DFT results

Q: What does PBEsol on r²SCAN geometries give for Mo-site Si (Si_Mo) in MoP [P-6m2] (remark: not checked against measurements)?
A: The heat of solution of silicon (references: bulk Si and bulk Mo) is 3.76 eV.

Task: estimate the optB86b-vdW on r²SCAN geometries result for Re at an interstitial site (Re_i) in Ti2N [P42/mnm] (remark: not checked against measurements; a lower, disordered structure isn't counted).
Answer: solution energy of Re relative to bulk Re 5.77 eV

Task: estimate the RPBE on rescaled r²SCAN geometries result for Cl trapped at a vacancy of V in V2AlC [P63/mmc] (Cl next to 3 V, one Al atom moved from its own site to a site of V, including the vacancy's formation, Cl taken from Cl2 gas, removed V referred to the pure element) (remark: not checked against measurements).
Answer: E_sol (no ZPE) 3.49 eV and solution energy E_sol with r²SCAN ZPE 3.52 eV

Task: estimate the r²SCAN result for interstitial Cl in W [Pm-3n] (most stable site, Cl next to 5 W, Cl taken from Cl2 gas) (remark: not checked against measurements).
Answer: E_sol (no ZPE) 6.34 eV and solution energy E_sol including zero-point energy 6.41 eV

Task: estimate the RPBE on r²SCAN geometries result for Si-site Y (Y_Si) in CoSi2 [Fm-3m] (rich limits set by the pure elements or spontaneous vacancies, ignoring other compounds) (remark: not checked against measurements).
Answer: solution energy of Y under Co-rich conditions, relative to bulk Y 1.25 eV and solution energy of Y under Si-rich conditions, relative to bulk Y 1.87 eV

Task: estimate the r²SCAN+rVV10 on r²SCAN geometries result for interstitial Ga in amorphous La2Si2O7 (charge 0, mean over cells' lowest sites) (remark: not checked against measurements; a learned potential made the glass).
Answer: solution energy relative to bulk Ga 1.65 eV and solution energy referenced to the isolated Ga atom -1.39 eV

Q: What does DD-PBE0 on r²SCAN geometries give for a single Mo interstitial in bond-switching amorphous SiO2 of ordinary density (charge +2, Fermi level at mid-gap, mean over cells' lowest sites) (remark: not checked against measurements; the glass is a bond-switching model)?
A: The solution energy referenced to the isolated Mo atom is -1.70 eV.

Q: What does HSE06 on r²SCAN geometries give for interstitial Ni in amorphous TiSi2O6 (charge +3, Fermi level at mid-gap, mean over cells' lowest sites) (remark: not checked against measurements; a learned potential made the glass; the glass settled further in some cells; charge or spin leaves the guest in some cells; an electronic state is unsure)?
A: The solution energy referenced to the isolated Ni atom is -1.22 eV.

Task: estimate the r²SCAN result for Mo-site Ir (Ir_Mo) in MoC [P-6m2] (remark: not checked against measurements).
Answer: heat of solution of iridium (references: bulk Ir and bulk Mo) 1.54 eV

Q: What does PBEsol on r²SCAN geometries give for Si-site Ni (Ni_Si) in RuSi [Pm-3m] (remark: not checked against measurements; may not be converged with the cell's size)?
A: The heat of solution of nickel (references: bulk Ni and bulk Si) is 1.11 eV.

Task: estimate the r²SCAN+rVV10 on r²SCAN geometries result for an extra Y atom in organosilicate glass (SiCOH) with CH2 as a quarter of its bridges (charge +2, Fermi level at mid-gap, mean over cells' lowest sites) (remark: not checked against measurements; the glass is a bond-switching model).
Answer: solution energy relative to bulk Y 0.88 eV and solution energy referenced to the isolated Y atom -3.46 eV

Task: estimate the r²SCAN result for Cl at a vacancy trap on the Nb sublattice of NbAl3 [I4/mmm] (Cl next to 8 Al, including the vacancy's formation, Cl taken from HCl with release of H2, removed Nb referred to the pure element) (remark: not checked against measurements).
Answer: E_sol (no ZPE) 4.22 eV and solution energy E_sol including zero-point energy 4.21 eV

Q: What does RPBE on r²SCAN geometries give for Al-site Mg (Mg_Al) in Ti2AlC [P63/mmc] (remark: not checked against measurements)?
A: The heat of solution of magnesium (references: bulk Mg and bulk Al) is 1.16 eV.

Task: estimate the optB86b-vdW on r²SCAN geometries result for Ti-site Os (Os_Ti) in RuTi [Pm-3m] (remark: not checked against measurements; may not be converged with the cell's size).
Answer: heat of solution of osmium (references: bulk Os and bulk Ti) 2.87 eV

Task: estimate the RPBE on r²SCAN geometries result for Ta-site Li (Li_Ta) in Ta2C [P-3m1] (remark: not checked against measurements).
Answer: heat of solution of lithium (references: bulk Li and bulk Ta) 2.84 eV

Q: What does r²SCAN give for He at a vacancy trap on the Ta sublattice of TaC [Fm-3m] (He next to 6 C, including the vacancy's formation, He taken from He gas, removed Ta referred to the pure element) (remark: not checked against measurements)?
A: The E_sol (no ZPE) is 4.33 eV and the solution energy E_sol including zero-point energy is 4.43 eV.